DFT results

When monoclinic dipotassium cyanamide (space group C2/m) is calculated with r²SCAN+rVV10, the V/N is 17.5 Å³/atom.